1. Cd2Al2O5 in R3m: MACE-MPA-0 (machine-learned potential) Voigt–Reuss–Hill shear modulus 31.43 GPa, Young's modulus E in the Hill approximation 87.55 GPa, single-crystal elastic constant C11 164.8 GPa, single-crystal elastic constant C12 121.3 GPa, single-crystal elastic constant C13 92.80 GPa, single-crystal elastic constant C33 307.4 GPa
2. Ca2Co3Pt in R-3m: MACE-MPA-0 (machine-learned potential) Voigt–Reuss–Hill shear modulus 39.60 GPa, Young's modulus E in the Hill approximation 104.1 GPa, single-crystal elastic constant C11 151.5 GPa, single-crystal elastic constant C12 70.70 GPa, single-crystal elastic constant C13 64.56 GPa, single-crystal elastic constant C33 138.2 GPa
3. ordered TaNi2Al1.5Ga1.5 in I4/mmm: MACE-MPA-0 (machine-learned potential) Voigt–Reuss–Hill shear modulus 63.29 GPa, Young's modulus E in the Hill approximation 169.0 GPa, single-crystal elastic constant C11 251.7 GPa, single-crystal elastic constant C12 119.9 GPa, single-crystal elastic constant C13 148.8 GPa, single-crystal elastic constant C33 200.5 GPa
4. TiAu2In in Fm-3m: PET-OMAD-S (machine-learned potential) Voigt–Reuss–Hill shear modulus 22.95 GPa, Young's modulus E in the Hill approximation 65.12 GPa, single-crystal elastic constant C11 139.7 GPa, single-crystal elastic constant C12 130.1 GPa, single-crystal elastic constant C44 55.68 GPa, Poisson's ratio from the Hill-averaged bulk and shear moduli 0.419
5. CaMoSe4 in I41/a: PBEsol Voigt–Reuss–Hill shear modulus 7.89 GPa, Young's modulus E in the Hill approximation 22.13 GPa, single-crystal elastic constant C11 60.03 GPa, single-crystal elastic constant C12 31.95 GPa, single-crystal elastic constant C13 29.67 GPa, single-crystal elastic constant C33 41.98 GPa
6. Ga7As3Sb4 in R3m: PET-MAD-S 1.6+D3(BJ) (machine-learned potential) Voigt–Reuss–Hill shear modulus 35.09 GPa, Young's modulus E in the Hill approximation 87.49 GPa, single-crystal elastic constant C11 109.0 GPa, single-crystal elastic constant C12 34.76 GPa, single-crystal elastic constant C13 27.14 GPa, single-crystal elastic constant C33 122.0 GPa
7. ordered Ta1.5Nb2.5Pt in Amm2: MACE-MPA-0 (machine-learned potential) Voigt–Reuss–Hill shear modulus 53.88 GPa, Young's modulus E in the Hill approximation 148.1 GPa, maximum zone-centre vibrational frequency of the computational cell 213.9 cm-1, mixing enthalpy with respect to Fmmm Nb4Pt and Fmmm Ta4Pt -0.670 meV per atom, Poisson's ratio from the Hill-averaged bulk and shear moduli 0.375, longitudinal sound speed in the polycrystalline material 4.523 km/s
8. BaPb5Sr2Ta4O18 in P-6: SevenNet-0 (machine-learned potential) Voigt–Reuss–Hill shear modulus 25.08 GPa, Young's modulus E in the Hill approximation 68.22 GPa, maximum zone-centre vibrational frequency of the computational cell 750.4 cm-1, mixing enthalpy with respect to P63/m Ba3SrTa2O9 and P63/m Pb3SrTa2O9 -6.877 meV per atom, Poisson's ratio from the Hill-averaged bulk and shear moduli 0.360, longitudinal sound speed in the polycrystalline material 3.824 km/s
9. Hg2SnGeP4 in I-4: PBEsol Voigt–Reuss–Hill shear modulus 33.96 GPa, Young's modulus E in the Hill approximation 87.76 GPa, single-crystal elastic constant C11 100.8 GPa, single-crystal elastic constant C12 54.74 GPa, single-crystal elastic constant C13 56.08 GPa, single-crystal elastic constant C33 97.66 GPa
10. InTi2AlSb4 in R3m: SevenNet-0 (machine-learned potential) Voigt–Reuss–Hill shear modulus 4.21 GPa, Young's modulus E in the Hill approximation 12.23 GPa, single-crystal elastic constant C11 56.32 GPa, single-crystal elastic constant C12 50.17 GPa, single-crystal elastic constant C13 34.24 GPa, single-crystal elastic constant C33 52.42 GPa
11. K2CdFCl3 in Immm: SevenNet-l3i5 (machine-learned potential) Voigt–Reuss–Hill shear modulus 10.51 GPa, Young's modulus E in the Hill approximation 27.60 GPa, maximum zone-centre vibrational frequency of the computational cell 359.9 cm-1, Poisson's ratio from the Hill-averaged bulk and shear moduli 0.313, longitudinal sound speed in the polycrystalline material 3.758 km/s, polycrystalline transverse sound velocity 1.961 km/s
12. Cs3KRb2Au3Cl3 in Cm: PBEsol Voigt–Reuss–Hill shear modulus 5.96 GPa, Young's modulus E in the Hill approximation 15.50 GPa, maximum zone-centre vibrational frequency of the computational cell 117.6 cm-1, mixing enthalpy with respect to R3m CsRbAuCl and R3m CsKAuCl 0.657 meV per atom, Poisson's ratio from the Hill-averaged bulk and shear moduli 0.300, longitudinal sound speed in the polycrystalline material 2.135 km/s
13. Ca2AlVO6 in Fm-3m: N12 Voigt–Reuss–Hill shear modulus 115.3 GPa, Young's modulus E in the Hill approximation 288.9 GPa, single-crystal elastic constant C11 326.1 GPa, single-crystal elastic constant C12 128.5 GPa, single-crystal elastic constant C44 127.9 GPa
14. ordered CaMgSe0.25S0.25Te1.5 in Pm: PET-MAD-S 1.6 (machine-learned potential) Voigt–Reuss–Hill shear modulus 8.53 GPa, Young's modulus E in the Hill approximation 23.55 GPa, maximum zone-centre vibrational frequency of the computational cell 320.9 cm-1, Poisson's ratio from the Hill-averaged bulk and shear moduli 0.380, longitudinal sound speed in the polycrystalline material 3.574 km/s, polycrystalline transverse sound velocity 1.570 km/s
15. CaPb4S5 in I4/m: PET-OMat-S (machine-learned potential) Voigt–Reuss–Hill shear modulus 28.23 GPa, Young's modulus E in the Hill approximation 71.94 GPa, single-crystal elastic constant C11 110.5 GPa, single-crystal elastic constant C12 29.98 GPa, single-crystal elastic constant C13 17.72 GPa, single-crystal elastic constant C33 126.2 GPa
16. ScCu2AlO4 in P-3m1: PBEsol Voigt–Reuss–Hill shear modulus 57.47 GPa, Young's modulus E in the Hill approximation 154.0 GPa, single-crystal elastic constant C11 231.3 GPa, single-crystal elastic constant C12 79.16 GPa, single-crystal elastic constant C13 108.5 GPa
17. MgLaAuGe2 in I-4m2: PET-MAD-S 1.6 (machine-learned potential) Voigt–Reuss–Hill shear modulus 38.44 GPa, Young's modulus E in the Hill approximation 98.68 GPa, single-crystal elastic constant C11 135.5 GPa, single-crystal elastic constant C12 44.56 GPa, single-crystal elastic constant C13 51.34 GPa, single-crystal elastic constant C33 118.8 GPa
18. KLi2F3 in Immm: PET-MAD-S 1.6+D3(BJ) (machine-learned potential) Voigt–Reuss–Hill shear modulus 31.60 GPa, Young's modulus E in the Hill approximation 79.72 GPa, Poisson's ratio from the Hill-averaged bulk and shear moduli 0.261, longitudinal sound speed in the polycrystalline material 5.987 km/s, polycrystalline transverse sound velocity 3.403 km/s, ΘD (elastic) 504.1 K
19. Ca2TiO4 in Pbam: SevenNet-0 (machine-learned potential) Voigt–Reuss–Hill shear modulus 64.89 GPa, Young's modulus E in the Hill approximation 166.5 GPa, Poisson's ratio from the Hill-averaged bulk and shear moduli 0.283, longitudinal sound speed in the polycrystalline material 7.662 km/s, polycrystalline transverse sound velocity 4.214 km/s, ΘD (elastic) 603.1 K
20. AgAl2AsSe2 in I-4m2: PET-OMat-S (machine-learned potential) Voigt–Reuss–Hill shear modulus 23.49 GPa, Young's modulus E in the Hill approximation 61.72 GPa, single-crystal elastic constant C11 95.31 GPa, single-crystal elastic constant C12 24.32 GPa, single-crystal elastic constant C13 44.56 GPa, single-crystal elastic constant C33 79.80 GPa
21. Zr3Ag3Cu2 in P-62m: EAM (force field) (remark: doubtful: it relaxed to a cell whose proportions differ from the given one's by over 8%) Voigt–Reuss–Hill shear modulus 32.97 GPa, Young's modulus E in the Hill approximation 90.76 GPa, single-crystal elastic constant C11 149.5 GPa, single-crystal elastic constant C12 101.6 GPa, single-crystal elastic constant C13 109.7 GPa, single-crystal elastic constant C33 164.6 GPa
22. Ba2ZrGeO6 in P4/mmm: PBEsol Voigt–Reuss–Hill shear modulus 106.0 GPa, Young's modulus E in the Hill approximation 261.5 GPa, single-crystal elastic constant C11 301.3 GPa, single-crystal elastic constant C12 91.07 GPa, single-crystal elastic constant C13 93.61 GPa
23. CdHgSeS in Cc: MACE-MPA-0+D3(BJ) (machine-learned potential) Voigt–Reuss–Hill shear modulus 11.58 GPa, Young's modulus E in the Hill approximation 32.22 GPa, maximum zone-centre vibrational frequency of the computational cell 261.2 cm-1, mixing enthalpy with respect to I-42d CdHgSe2 and I-42d CdHgS2 0.890 meV per atom, Poisson's ratio from the Hill-averaged bulk and shear moduli 0.392, longitudinal sound speed in the polycrystalline material 3.180 km/s
24. PtPd5As in P4/mmm: SevenNet-0 (machine-learned potential) Voigt–Reuss–Hill shear modulus 38.64 GPa, Young's modulus E in the Hill approximation 107.3 GPa, single-crystal elastic constant C11 194.8 GPa, single-crystal elastic constant C12 140.1 GPa, single-crystal elastic constant C13 144.4 GPa, single-crystal elastic constant C33 191.8 GPa